According to PBEsol, RbNb4O5F [P4/mmm] has a volume of 13.2 Å³ per atom.